| crystal | symmetry | case | method | density of states N(E) averaged over approximately E_F ± 0.2 eV [states/eV per atom] |
|---|---|---|---|---|
| VIrO4(100) slab | Cmmm, #65 | 9.4 Å film | LDA | 0.732 |